crystal, case, theory, remark, result
interstitial-type O defect near the boundary of non-crystalline SiO2 on non-crystalline InGaZnO4, "distance to interface 2 = 3.0 Å, in a-InGaZnO4, local coordination 1 In + 1 O at q = +1, 3 In at q = -2", TASK, one site in one model; a metastable level in HSE06; the glass itself may hold the carrier; not converged with the cell's size; its depth differs with its charge; the same calculation in HSE06 missed its lab check, transition level above valence band of amorphous InGaZnO4 (-1/-2) 0.67 eV
an O vacancy near the interface of amorphous Al2O3 on amorphous InGaZnO4, "1.6 Å into the amorphous InGaZnO4 from interface 2, at a site bonded to 2 In + 2 Zn", HISS, one site in one model; one charge is only metastable; the glass itself may hold the carrier; includes a wider rearrangement of the stack; not converged with the cell's size; a lower structure may be missing; the same calculation in HSE06 missed its lab check, transition level above valence band of amorphous InGaZnO4 (+2/+1) 3.93 eV
V_O with 2 added H near the a-HfO2/a-InGaZnO4 interface, "depth in a-InGaZnO4 = 2.4 Å, relative to interface 1", r2SCAN, one site in one model; one charge is only metastable; the glass itself may hold the carrier; includes a wider rearrangement of the stack; the same calculation in HSE06 missed its lab check, transition level above valence band of amorphous InGaZnO4 (+2/+1) 2.24 eV; transition level above valence band of amorphous InGaZnO4 (+2/0) 2.22 eV; transition level above valence band of amorphous InGaZnO4 (+1/0) 2.20 eV